DFT results

cesium hexafluoroniobate (space group R-3) by GGA-PBEsol (remark: doubtful) => m_e* 6.42 m₀
sodium nitrite (space group Imm2), (010) biaxial strain, ε = +0.5% by GGA-PBEsol => m_e* 2.80 m₀
B1 strontium oxide, biaxially strained by +1% in the (111) plane, cell otherwise fixed by PBEsol+D3(BJ) => m_e* 0.50 m₀ [experiment: unstrained SrO (Fm-3m): electron mass = 0.77 m_e (polaron, Hall mobility)]
antifluorite lithium selenide, pressure: 2 GPa by r2SCAN+SOC => m_e* 0.36 m₀
aluminum arsenide, pressure: 1.5 GPa by WC => m_e* 0.31 m₀ [experiment: AlAs (zincblende, F-43m) at ambient pressure: electron mass = 0.35 m_e (300 K)]
Ga2 N4 Sc1 Y1 (space group P4mm) by GGA-PBEsol (remark: doubtful) => m_e* 0.26 m₀
thallium bismuth sulfide (space group R-3m) by GGA-PBE => m_e* 0.16 m₀
GeC (space group R-3m), +2% uniaxial strain along [1-100] by GGA-PBEsol (remark: doubtful) => m_e* 0.29 m₀
Ca1 Cd2 P2 (space group P-3m1) by GGA-PBEsol => m_e* 0.11 m₀
cadmium telluride by GGA-PBEsol => m_e* 0.05 m₀ [experiment: electron mass = 0.11 m_e (298 K)]
Ga3 In1 P4 (space group I-42m), cell parameters taken from InGa3As4 by GGA-PBEsol => m_e* 0.04 m₀
Ca1 Hg1 Te3 Zn1 (space group P3m1) by GGA-PBEsol => m_e* 0.06 m₀